* Co3ZnAl2 (P4/mmm): PBEsol density of states within about 0.2 eV of the Fermi energy 0.369 states/eV per atom, Hill-averaged shear modulus GH 117.1 GPa, Hill-averaged Young's modulus 291.9 GPa, C11 302.3 GPa, C12 136.2 GPa, C13 139.4 GPa
* CuAgSn8 (C222): HSE06 density of states within about 0.2 eV of the Fermi energy 0.417 states/eV per atom
* Au5InSb (P4/mmm), on the lattice of Pd5InSb: r2SCAN+rVV10 density of states within about 0.2 eV of the Fermi energy 0.273 states/eV per atom
* LaNb2Al4 (I4/mmm): PBEsol density of states within about 0.2 eV of the Fermi energy 0.812 states/eV per atom, Hill-averaged shear modulus GH 57.63 GPa, Hill-averaged Young's modulus 146.7 GPa, C11 191.6 GPa, C12 78.82 GPa, C13 70.18 GPa